- NbB (I41/amd), (112) surface: r2SCAN specific surface energy 3.06 J/m^2
- La₂MgGeO₆ (P2₁/c), (010) facet: r2SCAN specific surface energy 1.36 J/m^2